{"compound": "amorphous phase of In-Ga-Zn-O with 2:1:1 cation stoichiometry", "system": "O atom (neighbours Zn at 1.94 Å (which has 4 O), In at 2.05 Å (6 O), In at 2.11 Å (6 O)), defect-free, quenched sample 4, 1 eV broadening, energy scale calibrated to ZnO's measured peak", "method": "LAK with a full core hole on r2SCAN geometries", "remark": "not checked against measurements; a learned potential made the glass", "O K-edge XAS peak cross-section (1st of 3 peaks) [Mb]": 0.88, "peak absorption cross section at the oxygen K edge (2nd peak out of 3) [Mb]": 0.56, "O K-edge XANES peak cross-section (peak 3 of 3) [Mb]": 0.63}
{"compound": "amorphous phase of In-Ga-Zn-O with 3:1:1 cation stoichiometry", "system": "O atom (neighbours Ga at 1.85 Å (which has 4 O), Zn at 1.95 Å (4 O), In at 2.24 Å (6 O), In at 2.30 Å (5 O)), defect-free, quenched sample 4, 1 eV broadening, energy scale calibrated to ZnO's measured peak", "method": "r2SCAN with half a core hole", "remark": "not checked against measurements; a learned potential made the glass", "O K-edge XAS peak cross-section (1st of 4 peaks) [Mb]": 1.29, "peak absorption cross section at the oxygen K edge (2nd peak out of 4) [Mb]": 0.83, "O K-edge XANES peak cross-section (peak 3 of 4) [Mb]": 0.92, "O K-edge absorption cross section at the 4th of 4 peaks [Mb]": 0.44}
{"compound": "a-InGaZnO₄ (cooling rate 3 K/ps)", "system": "O atom (neighbours Ga at 1.88 Å (which has 4 O), Ga at 1.92 Å (3 O), Zn at 1.98 Å (4 O), Zn at 2.19 Å (4 O); 2.12 Å from the defect) at an O vacancy (charge 0; the missing O was bonded to 1 In, 1 Ga and 1 Zn; nearest metals Ga at 1.5 Å, Zn at 1.8 Å, In at 1.8 Å, In at 3.4 Å and Zn at 3.4 Å), 1 eV broadening, energy scale calibrated to ZnO's measured peak", "method": "r2SCAN with half a core hole", "remark": "not checked against measurements; a learned potential made the glass", "O K-edge XAS peak cross-section (1st of 2 peaks) [Mb]": 1.25, "peak absorption cross section at the oxygen K edge (2nd peak out of 2) [Mb]": 0.99}
{"compound": "amorphous phase of In-Ga-Zn-O with 4:1:1 cation stoichiometry", "system": "mean spectrum of 32 random O atoms, defect-free, 1 eV broadening, energy scale calibrated to ZnO's measured peak", "method": "LAK with a full core hole on r2SCAN geometries", "remark": "not checked against measurements; a learned potential made the glass", "O K-edge XAS peak cross-section (1st of 2 peaks) [Mb]": 0.91, "peak absorption cross section at the oxygen K edge (2nd peak out of 2) [Mb]": 0.73}
{"compound": "amorphous phase of In-Ga-Zn-O with 1:2:1 cation stoichiometry", "system": "O atom (neighbours Ga at 1.89 Å (which has 4 O), Zn at 1.97 Å (4 O), Zn at 2.06 Å (4 O), In at 2.15 Å (5 O)), defect-free, quenched sample 2, 1 eV broadening, energy scale calibrated to ZnO's measured peak", "method": "r2SCAN with half a core hole", "remark": "not checked against measurements; a learned potential made the glass", "O K-edge XAS peak cross-section (1st of 2 peaks) [Mb]": 1.01, "peak absorption cross section at the oxygen K edge (2nd peak out of 2) [Mb]": 1.28}
{"compound": "amorphous In-Zn oxide (In:Zn = 1:3)", "system": "O atom (neighbours Zn at 1.89 Å (which has 4 O), Zn at 1.93 Å (4 O), Zn at 1.95 Å (4 O), Zn at 1.96 Å (4 O)), defect-free, quenched sample 4, 1 eV broadening, energy scale calibrated to ZnO's measured peak", "method": "LAK with a full core hole on r2SCAN geometries", "remark": "not checked against measurements; a learned potential made the glass", "O K-edge XAS peak cross-section (1st of 3 peaks) [Mb]": 0.98, "peak absorption cross section at the oxygen K edge (2nd peak out of 3) [Mb]": 0.90, "O K-edge XANES peak cross-section (peak 3 of 3) [Mb]": 0.45}
{"compound": "amorphous phase of In-Ga-Zn-O with 4:2:3 cation stoichiometry", "system": "O atom (neighbours In at 2.12 Å (which has 6 O), In at 2.14 Å (5 O), In at 2.20 Å (6 O), Zn at 2.26 Å (5 O)), defect-free, quenched sample 4, 1 eV broadening, energy scale calibrated to ZnO's measured peak", "method": "r2SCAN with a full core hole", "remark": "not checked against measurements; a learned potential made the glass", "O K-edge XAS peak cross-section (1st of 2 peaks) [Mb]": 1.01, "peak absorption cross section at the oxygen K edge (2nd peak out of 2) [Mb]": 0.79}
{"compound": "amorphous phase of In-Ga-Zn-O with 1:1:4 cation stoichiometry", "system": "O atom (neighbours Ga at 1.86 Å (which has 4 O), Zn at 1.90 Å (4 O), Zn at 1.96 Å (4 O), Zn at 2.09 Å (5 O)), defect-free, quenched sample 1, 1 eV broadening, energy scale calibrated to ZnO's measured peak", "method": "r2SCAN with a full core hole", "remark": "not checked against measurements; a learned potential made the glass", "O K-edge XAS peak cross-section (1st of 3 peaks) [Mb]": 1.22, "peak absorption cross section at the oxygen K edge (2nd peak out of 3) [Mb]": 1.18, "O K-edge XANES peak cross-section (peak 3 of 3) [Mb]": 0.34}
{"compound": "amorphous In-Ga-Zn oxide (In:Ga:Zn = 10:1:1)", "system": "O atom (neighbours In at 2.09 Å (which has 5 O), In at 2.15 Å (5 O), In at 2.31 Å (5 O), In at 2.51 Å (5 O); 2.47 Å from the defect) at an O vacancy (charge +2; the missing O was bonded to 4 In; nearest metals In at 2.2 Å, In at 2.5 Å, In at 2.6 Å, In at 2.6 Å and In at 3.7 Å), 1 eV broadening, energy scale calibrated to ZnO's measured peak", "method": "LAK with a full core hole on r2SCAN geometries", "remark": "not checked against measurements; a learned potential made the glass", "O K-edge XAS peak cross-section (1st of 3 peaks) [Mb]": 1.10, "peak absorption cross section at the oxygen K edge (2nd peak out of 3) [Mb]": 0.60, "O K-edge XANES peak cross-section (peak 3 of 3) [Mb]": 0.48}
{"compound": "amorphous In-Ga oxide (In:Ga = 3:1)", "system": "O atom (neighbours Ga at 1.82 Å (which has 4 O), In at 2.13 Å (6 O), In at 2.28 Å (6 O)), defect-free, quenched sample 3, 1 eV broadening, energy scale calibrated to ZnO's measured peak", "method": "r2SCAN with half a core hole", "remark": "not checked against measurements; a learned potential made the glass", "O K-edge XAS peak cross-section (1st of 2 peaks) [Mb]": 0.99, "peak absorption cross section at the oxygen K edge (2nd peak out of 2) [Mb]": 1.02}
{"compound": "amorphous phase of In-Ga-Zn-O with 1:3:2 cation stoichiometry", "system": "O atom (neighbours Ga at 1.82 Å (which has 4 O), Ga at 1.86 Å (5 O), In at 2.25 Å (6 O)), defect-free, quenched sample 1, 1 eV broadening, energy scale calibrated to ZnO's measured peak", "method": "LAK with a full core hole on r2SCAN geometries", "remark": "not checked against measurements; a learned potential made the glass", "O K-edge XAS peak cross-section (1st of 5 peaks) [Mb]": 0.98, "peak absorption cross section at the oxygen K edge (2nd peak out of 5) [Mb]": 1.03, "O K-edge XANES peak cross-section (peak 3 of 5) [Mb]": 0.82, "O K-edge absorption cross section at the 4th of 5 peaks [Mb]": 0.56, "O K-edge absorption cross section at the 5th of 5 peaks [Mb]": 0.35}
{"compound": "amorphous In-Ga-O with In:Ga = 1:1", "system": "O atom (neighbours In at 2.02 Å (which has 4 O), In at 2.06 Å (5 O), In at 2.16 Å (6 O)), defect-free, quenched sample 1, 1 eV broadening, energy scale calibrated to ZnO's measured peak", "method": "LAK with a full core hole on r2SCAN geometries", "remark": "not checked against measurements; a learned potential made the glass", "O K-edge XAS peak cross-section (1st of 3 peaks) [Mb]": 0.90, "peak absorption cross section at the oxygen K edge (2nd peak out of 3) [Mb]": 0.69, "O K-edge XANES peak cross-section (peak 3 of 3) [Mb]": 0.60}
{"compound": "amorphous In-Zn-O with In:Zn = 1:1", "system": "O atom (neighbours Zn at 1.96 Å (which has 4 O), In at 2.12 Å (5 O), In at 2.13 Å (5 O), In at 2.23 Å (5 O); 3.53 Å from the defect) at an O vacancy (charge +2; the missing O was bonded to 4 In; nearest metals In at 1.8 Å, In at 2.3 Å, In at 2.7 Å, In at 2.7 Å and In at 3.4 Å), 1 eV broadening, energy scale calibrated to ZnO's measured peak", "method": "r2SCAN with half a core hole", "remark": "not checked against measurements; a learned potential made the glass; the structure isn't a minimum in HSE06; includes a lasting rearrangement of the glass", "O K-edge XAS peak cross-section (1st of 2 peaks) [Mb]": 1.08, "peak absorption cross section at the oxygen K edge (2nd peak out of 2) [Mb]": 0.98}
{"compound": "amorphous phase of In-Ga-Zn-O with 2:1:2 cation stoichiometry", "system": "mean spectrum of 8 random O atoms, defect-free, quenched sample 4, 1 eV broadening, energy scale calibrated to ZnO's measured peak", "method": "LAK with a full core hole on r2SCAN geometries", "remark": "not checked against measurements; a learned potential made the glass", "O K-edge XAS peak cross-section (1st of 2 peaks) [Mb]": 0.97, "peak absorption cross section at the oxygen K edge (2nd peak out of 2) [Mb]": 0.74}
{"compound": "amorphous phase of In-Ga-Zn-O with 5:1:3 cation stoichiometry", "system": "O atom (neighbours Ga at 1.84 Å (which has 4 O), In at 2.18 Å (6 O), In at 2.20 Å (6 O), Zn at 2.21 Å (4 O)), defect-free, quenched sample 1, 1 eV broadening, energy scale calibrated to ZnO's measured peak", "method": "r2SCAN with a full core hole", "remark": "not checked against measurements; a learned potential made the glass", "O K-edge XAS peak cross-section (1st of 2 peaks) [Mb]": 1.29, "peak absorption cross section at the oxygen K edge (2nd peak out of 2) [Mb]": 0.70}
{"compound": "amorphous In-Ga-Zn oxide (In:Ga:Zn = 1:3:6)", "system": "O atom (neighbours Zn at 1.93 Å (which has 4 O), Zn at 1.96 Å (4 O), Zn at 2.03 Å (5 O), In at 2.21 Å (5 O)), defect-free, quenched sample 3, 1 eV broadening, energy scale calibrated to ZnO's measured peak", "method": "LAK with a full core hole on r2SCAN geometries", "remark": "not checked against measurements; a learned potential made the glass", "O K-edge XAS peak cross-section (1st of 3 peaks) [Mb]": 0.96, "peak absorption cross section at the oxygen K edge (2nd peak out of 3) [Mb]": 0.69, "O K-edge XANES peak cross-section (peak 3 of 3) [Mb]": 0.58}
{"compound": "amorphous In-Ga-Zn oxide (In:Ga:Zn = 3:1:2)", "system": "O atom (neighbours Ga at 1.83 Å (which has 4 O), Zn at 1.98 Å (4 O), In at 2.16 Å (5 O), In at 2.57 Å (5 O); 3.87 Å from the defect) at an O vacancy (charge +2; the missing O was bonded to 3 In and 1 Zn; nearest metals Zn at 1.9 Å, In at 2.3 Å, In at 2.4 Å, In at 2.6 Å and In at 3.4 Å), 1 eV broadening, energy scale calibrated to ZnO's measured peak", "method": "LAK with a full core hole on r2SCAN geometries", "remark": "not checked against measurements; a learned potential made the glass; includes a lasting rearrangement of the glass", "O K-edge XAS peak cross-section (1st of 3 peaks) [Mb]": 0.88, "peak absorption cross section at the oxygen K edge (2nd peak out of 3) [Mb]": 0.85, "O K-edge XANES peak cross-section (peak 3 of 3) [Mb]": 0.57}